Calculations on ordered Ga1.25Al0.75NAs [R3m, rhombohedral] with WC yield a calculated band gap of 0.00 eV.